First-principles data

Within r2SCAN+U, CaNiO2Cl (No. 63) (remark: the magnetic order is undecided) is found to have a magnetic moment of 0.0 μB/atom. Within r2SCAN+rVV10, ClOF3 (chlorine trifluoride oxide) (No. 14) is found to have a density of 2.61 g/cm³, an energy above competing phases of 8 meV/atom and a cohesive energy of 1.96 eV/atom. Ag2VO4 (No. 2) was studied in HSE06, where its theoretical least direct gap equals 0.48 eV. Li2HfN2 (No. 186) was studied in r2SCAN, where its volume equals 10 Å³/atom.